Ti<sub>2</sub>GaC(0001) with a ScS(100) overlayer; r2SCAN+rVV10; W<sub>sep</sub> 2.59 J/m^2; shortest interatomic distance across the interface 2.54 Å; work function difference (ScS minus Ti<sub>2</sub>GaC) -2.05 eV
orthorhombic V<sub>11</sub>TiB<sub>8</sub>C<sub>4</sub> (space group Cmmm, No. 65); r²SCAN; magnetic moment 0.0 Bohr magnetons per atom
MgAl2Te4 (space group Fd-3m); HSE06; calculated E<sub>g</sub> 1.3 eV
cubic ZnS(110) with a VRh<sub>3</sub>(110) overlayer; r2SCAN+rVV10 (remark: this method failed a lab check: work of separation); W<sub>sep</sub> 2.71 J/m^2